DFT results

compound	space group	theory	result
LiZnAlF6	P-31c	DFT (r2SCAN)	in-plane (ab) electron effective mass 0.60 m_0; conduction-band effective mass along c 0.70 m_0
Na3B5O8S	P21/c, no. 14	DFT (r2SCAN)	electron effective mass at 17° from [101] 0.47 m_0; electron effective mass along the b axis 0.59 m_0; electron effective mass at 19° from [10−1] 0.67 m_0
C12H11Cl2HgNOS	P-1, no. 2	r²SCAN+rVV10	electron effective mass at 21° from [110] 1.4 m_0; electron effective mass at 26° from [1−10] 2.0 m_0; electron effective mass at 15° from [011] 4.6 m_0
calcium tin sulfide Ca2SnS3	Immm, no. 71	DFT (r2SCAN)	electron effective mass along the b axis 0.082 m_0; electron effective mass along the a axis 1.3 m_0; conduction-band effective mass along c 1.6 m_0
lithium bismuth iodide Li3BiI6	C2, no. 5	r²SCAN+rVV10	electron effective mass at 3° from [101] 0.42 m_0; electron effective mass along the b axis 1.9 m_0; electron effective mass at 3° from [10−1] 3.7 m_0
LiAg2SbSe4	I-4, no. 82	r²SCAN+rVV10	in-plane (ab) electron effective mass 0.17 m_0; conduction-band effective mass along c 0.15 m_0
LaGdO2Te	I4mm, no. 107	DFT (r2SCAN)	in-plane (ab) electron effective mass 2.3 m_0; conduction-band effective mass along c 21 m_0
C2H3CuN4S	P21/c, no. 14	r²SCAN+rVV10	electron effective mass along the b axis 4.1 m_0; electron effective mass m_e* at 11° from c 22 m_0
magnesium iron tantalum oxide Mg2FeTaO6	R3, no. 146	r²SCAN+U	in-plane (ab) electron effective mass 29 m_0
Ruddlesden-Popper Sr2MnO4	-	r²SCAN+U	in-plane (ab) electron effective mass 0.29 m_0
Y2BiPuO8	Cmmm	DFT (r2SCAN)	conduction-band effective mass along c 5.5 m_0; electron effective mass along the a axis 12 m_0
osmium bromide OsBr5	P-1, no. 2	r²SCAN+rVV10	electron effective mass along [110] 2.6 m_0; electron effective mass at 7° from [011] 21 m_0; electron effective mass at 20° from [1−11] 41 m_0